Calculated properties

As_Se (site 6 of 7) in ordered HfSe1.75Te0.25 in P3m1 (on 1 of 21 sublattice sites) was studied in HSE06+D3(BJ), where its DOS within ~0.4 eV of E_F equals 0.119 states/eV per atom.
Within LDA, InSbO2 in R-3m (remark: doubtful) is found to have a DOS within ~0.4 eV of E_F of 0.177 states/eV per atom.
Within WC, Ti6ZnSn in P4/mmm is found to have a DOS within ~0.4 eV of E_F of 1.266 states/eV per atom.
Y5PdCu4 in P4/mmm was studied in PBEsol, where its DOS within ~0.4 eV of E_F equals 0.726 states/eV per atom.
Within r2SCAN, substitutional vanadium on the Al site in full-Heusler Co2FeAl (doped with 25% vanadium) is found to have a DOS within ~0.4 eV of E_F of 0.335 states/eV per atom, a spin polarization P close to the Fermi level of 49.26 %, a total magnetic moment per cell of 21.8 Bohr magnetons and a highest spin moment of any atom of 3.004 Bohr magnetons.
Ag_Pt (next to 12 Pt) in Pt7Pd in Fm-3m (on 1 of 28 sublattice sites) was studied in r2SCAN, where its DOS within ~0.4 eV of E_F equals 1.461 states/eV per atom.
Ag6InSb in I4/mmm was studied in r2SCAN+SOC, where its DOS within ~0.4 eV of E_F equals 0.254 states/eV per atom.
Within PBEsol, La4Y4BiSb3 in I4mm is found to have a DOS within ~0.4 eV of E_F of 1.133 states/eV per atom, a Hill-averaged shear modulus G_H of 31.37 GPa, a VRH Young's modulus of 80.13 GPa, a highest Γ-point phonon frequency of the simulation cell of 177.6 1/cm, an energy relative to the composition-weighted average of LaYBi and LaYSb in their P4/nmm forms of 1.185 meV per atom and a Poisson's ratio ν_H in the Hill approximation of 0.277.
Hf4Al2S in P-1 was studied in r2SCAN, where its DOS within ~0.4 eV of E_F equals 0.468 states/eV per atom.
Within SCAN+rVV10, v_Bi^{0} in anti-ThCr2Si2-type La2BiO2 (cell size N_atoms = 25) is found to have a DOS within ~0.4 eV of E_F of 0.216 states/eV per atom.
Within LDA, Fe_Mo (next to 4 Se and 2 Te) in TaMoSe3Te in Pmm2 (doped with 25% iron) is found to have a DOS within ~0.4 eV of E_F of 0.507 states/eV per atom.
V_Ti^{0} in Ti2TaZn6 in P6/mmm (cell size N_atoms = 27) was studied in r2SCAN, where its DOS within ~0.4 eV of E_F equals 0.603 states/eV per atom.
Within HSE06, Na_Nb in NbPt2 in Immm (on 1 of 9 sublattice sites) is found to have a DOS within ~0.4 eV of E_F of 0.433 states/eV per atom.
Nb_Mo in TiMoNi2Al4 in Pmm2 (on 1 of 4 sublattice sites) was studied in PBEsol, where its DOS within ~0.4 eV of E_F equals 0.689 states/eV per atom.
Within TASK, v_C^{0} in Ti5CN4 in I4/mmm (cell size N_atoms = 50) is found to have a DOS within ~0.4 eV of E_F of 0.375 states/eV per atom.
Within r2SCAN+rVV10, FeCo4 in P-3m1 is found to have a DOS within ~0.4 eV of E_F of 0.742 states/eV per atom, a spin polarization P close to the Fermi level of -65.89 % and a highest spin moment of any atom of 2.829 Bohr magnetons.